Formula; Symmetry; System; Theory; Remark; Result
AgTeF6; Fm-3m, #225; neutral missing Ag atom, 32-atom cell, from the pure elements; hybrid DFT (HSE06); doubtful: it includes the strain energy of another functional's geometry; defect formation energy -0.06 eV
δ′-dititanium nitride; -; substitutional vanadium impurity at the Ti site, 25% V; PBEsol+DMFT; -; "largest lasting moment of a d shell in the paramagnet 0.250 μB; largest instantaneous moment of a d shell 1.898 μB"
Ba2Zn4Ga3Ge; C222, #21; neutral Ga on the Zn site (site 1 of 3), 30-atom cell; DFT (r2SCAN); -; density of states within about 0.4 eV of the Fermi level 0.386 states/eV per atom
Cs3Na3As2; R-3m, #166; -; DFT (LDA); -; "calculated widest gap near the Fermi level 0.269 eV; calculated gap between filled and empty levels 0.269 eV"
In2B2PAs3; P-4m2, #115; -; DFT (r2SCAN); -; volume 19.8 Å³/atom
Ta4FeCo; I422, #97; neutral Ta on the Fe site, 24-atom cell, from the pure elements; MACE-MPA-0 (machine-learned potential); -; defect formation energy 2.28 eV
NaMnBi; P4/nmm, #129; substitutional Sn impurity at the Bi site, 1 in 8; DFT (PBEsol); -; substitution energy 0.50 eV
CaZn4Si3; P4/mmm; neutral Zn vacancy, 32-atom cell, from the pure elements; hybrid DFT (HSE06); doubtful: it includes the strain energy of another functional's geometry; defect formation energy 0.47 eV